Simulation summary

When a neutral Sr monovacancy (V_Sr) (site 1 of 5) in ordered Sr₁.₂₅Ca₀.₇₅Si (space group Pm, #6) (supercell size: 24 atoms, reference: pure elements) is calculated with r2SCAN+D3(BJ)-ATM, the formation energy is 3.19 eV.
We ran r2SCAN meta-GGA on a neutral Si monovacancy (V_Si) (site 4 of 10) in ordered Ge₀.₅Si₆.₅C (space group Cm, #8) (supercell size: 32 atoms, reference: pure elements) (remark: doubtful: a label or description may not fit the structure that was computed) and found that its formation energy is 1.71 eV.